Calculations on Au(i) in α-gallium nitride (ground-state structure at each charge state q) with DD-r2SCAN (remark: not checked against measurements) yield a trace of the relaxation volume tensor for q = +2, EF at the VBM of 24.4 Å^3, a ΔV_rel (q = +2, EF = EC) of 36.5 Å^3, a dE_f/dε_∥ ((001) biaxial strain, tension positive, charge state +2, EF = E_VBM) of -530 meV/%, a strain derivative of the defect formation energy for uniaxial stress along [100] (tensile strain positive), charge state +2, EF at the VBM, minimum over defect orientations of -204 meV/% and an upper limit over orientations of the formation energy vs. tensile strain slope, uniaxial stress along [100], charge +2, Fermi energy at the valence band edge of -127 meV/%.

Calculations on the pyridine-loss channel leading to InCl3⁻ in gas-phase DEA to InCl3·py (py: pyridine) with PBE0-D3(BJ)//ωB97X-D3(BJ) (remark: not checked against measurements) yield a 0 K thermochemical limit for the reaction of -1.05 eV.

With r2SCAN+rVV10//rev-vdW-DF2, we obtain for the reaction CH2C(C)O* → CHC(C)O* + H* on Mo(321) (remark: not checked against measurements) a ΔE_rxn (species adsorbed separately) of -0.56 eV.

Calculations on gaseous MoCl2(NEtMe) (name: dichloro(ethylmethylamido)molybdenum) with ωB97M-V//ωB97X-D3(BJ) (remark: not checked against measurements) yield an adiabatic electron affinity of 1.35 eV.

With harmonic transition-state theory on rev-vdW-DF2, we obtain for the reaction Rh(cyclo[CH2CHCHCHCHCH])(MeCp)* → Rh(MeCp)* + cyclo[CH2CHCHCHCHCH]* on Rh(111) (remark: this method missed its lab check on barriers; the barrier may be too low, as DFT didn't follow the whole path; the barrier may be far too high, as the path may not begin at the reactant's lowest pose) a base-10 logarithm of the forward reaction rate constant in s⁻¹ at 200 °C of 6.3, a base-10 logarithm of the forward reaction rate constant in s⁻¹ at 300 °C of 7.5, a base-10 logarithm of the forward reaction rate constant in s⁻¹ at 400 °C of 8.3 and a log10 of the reverse rate constant in s⁻¹ at 300 °C, per site at unit coverages of 3.3.

With ωB97M-V/SMD//B3LYP-D4, we obtain for the fifth transition state in the aqueous cleavage of the Si-N bond of SiH(NH2)2-NHSiH3 (a cluster model of hydrogen-rich nitride or polysilazane) by HF (3 further explicit waters, etchant at 1 mol/L, associative path; at this point: Si-N breaks and H transfer) a WBI of the Si–N bond to the leaving group of 0.16, an IAO partial charge of the central Si of 1.61 e and an IAO atomic charge on the departing N atom of -1.00 e.

With DFT-r2SCAN, we obtain for the 8 O atoms (those within 4 Å of the defect) at an O vacancy (charge 0; the missing O was bonded to 2 Ga and 1 Zn; nearest metals Zn at 1.3 Å, Ga at 1.6 Å, Ga at 1.7 Å, Ga at 3.5 Å and In at 3.8 Å) in a-InGaZnO4 at a low density of 4.75 g/cm³ (remark: not checked against measurements; a learned potential made the glass) a mean O 1s ΔBE (initial state, same atoms, defective minus defect-free) of 0.07 eV.

With scalar-relativistic Hartree-Fock, we obtain for the isolated neutral P–Au diatomic system (head-on impact, CM-frame energies, lowest electronic state obtained) (remark: not checked against measurements) a r_min at 1000 eV of 0.589 Å and a r_min at 3000 eV of 0.4129 Å.

Calculations on an O atom (neighbours Ga at 1.85 Å (which has 4 O), Ga at 1.87 Å (4 O), Ga at 1.91 Å (4 O); 2.35 Å from the defect) at an O vacancy (charge +2; the missing O was bonded to 4 Ga; nearest metals Ga at 2.1 Å, Ga at 2.1 Å, Ga at 2.1 Å, Ga at 2.2 Å and Ga at 3.3 Å) in amorphous In-Ga oxide (In:Ga = 1:2) with DFT-r2SCAN (remark: such values missed their lab check; a learned potential made the glass) yield a ¹⁷O C_Q of 6.63 MHz and a quadrupolar asymmetry parameter ηQ of 0.38.

With RPBE at r2SCAN's lattice, we obtain for Mg on Si's site next to interstitial C in 4H-SiC in P63mc (4H polytype, charge 0, C1 symmetry, local vibrational mode: the highest of 2, mainly a stretch of C-C) (remark: the structure may be metastable in r2SCAN) a harmonic vibrational frequency of 1892 cm^-1.

Calculations on the gas-phase ligand exchange Ni(CH2CHCH2)Cp + SiH3N(CH3)2 → Ni(N(CH3)2)Cp + SiH3CH2CHCH2 with ωB97M-V//ωB97X-D3(BJ) yield a κ_Eckart at 100 °C for the highest TS on the triplet path of 1, a κ_Eckart at 200 °C for the highest TS on the triplet path of 1, a κ_Eckart at 300 °C for the highest TS on the triplet path of 1 and a κ_Eckart at 400 °C for the highest TS on the triplet path of 1.

With DFT-PBEsol, we obtain for the band of the scissor of NH2 bonded to Al (3 modes per cell) at the reacting site before the step N-H* + Hf(NEtMe)4 → N-Hf(NEtMe)3* + HNEtMe on AlN(10-10) with all Al on-top sites singly occupied by NH2 and all N on-top sites by H (cell area 0.9 nm²) (remark: not checked against measurements; rough, from few k-points) an infrared band strength per cell, summed over the two in-plane axes of 6.1 km/mol.